At the DFT-HSE06 level, KGeVCl₆ (11-20) (P312) (9.8 Å film) shows a mean distance to the nearest neighbour of 2.418 Å, a distance between the film's outermost nuclei of 10.27 Å and a shortest distance between two atoms of 2.199 Å. At the DFT-r2SCAN level, Mg₄GaSn₅ (101) (P4/mmm) (9.9 Å film) shows a mean distance to the nearest neighbour of 3.006 Å, a distance between the film's outermost nuclei of 9.071 Å and a shortest distance between two atoms of 2.899 Å. According to DFT-r2SCAN, alpha-TeVO₄ (001) (6.0 Å film) has a mean distance to the nearest neighbour of 1.794 Å, a distance between the film's outermost nuclei of 4.551 Å and a shortest distance between two atoms of 1.593 Å. At the DFT-PBEsol level, Co₃PtPd (11-20) (R3m) (7.9 Å film) shows a mean distance to the nearest neighbour of 2.425 Å, a distance between the film's outermost nuclei of 6.729 Å and a shortest distance between two atoms of 2.285 Å.